Calculated properties

Sc6GeS5 [C2/m] by LDA (remark: doubtful: it includes the strain energy of another functional's geometry) → ΔEf -1.93 eV atom⁻¹
SrMg2O3 [Immm] by r2SCAN → ΔEf -2.90 eV atom⁻¹
Ti2Ru4Ni2Al3Si [I4mm] by BEEF-vdW (remark: doubtful: it includes the strain energy of another functional's geometry) → ΔEf -0.67 eV atom⁻¹
ordered InAs0.5Sb0.5 [P4/nmm] by PBEsol → ΔEf 0.00 eV atom⁻¹